gaseous TiCl4(NCMe) (name: (acetonitrile)tetrachlorotitanium) was studied in CCSD(T)//ωB97X-D3(BJ) (remark: not checked against measurements; a large triples correction), where its E(neutral) − E(anion) with both at the neutral equilibrium geometry equals 1.84 eV and its vertical detachment energy (VDE) of the anion as a loosely bound fragment complex equals 3.55 eV.
Within B2GP-PLYP-D3(BJ)//ωB97X-D3(BJ), gaseous Cu(OH)(iPr-amd) (name: (N,N'-diisopropylacetamidinato)(hydroxo)copper) (remark: not checked against measurements; the double hybrid and the other functionals disagree) is found to have an E(neutral) − E(anion) with both at the neutral equilibrium geometry of 1.66 eV and an adiabatic electron affinity (rearranged anion) of 2.96 eV.
Within ωB97M-V//ωB97X-D3(BJ), gaseous Cr(CO)4(N2) (name: tetracarbonyl(dinitrogen)chromium) (remark: not checked against measurements; far from the other functionals) is found to have an E(neutral) − E(anion) with both at the neutral equilibrium geometry of 1.41 eV.
gaseous MoCl5(SMe) (name: pentachloro(methanethiolato)molybdenum) was studied in ωB97M-V//ωB97X-D3(BJ) (remark: not checked against measurements; spin-contaminated), where its E(neutral) − E(anion) with both at the neutral equilibrium geometry equals 3.88 eV.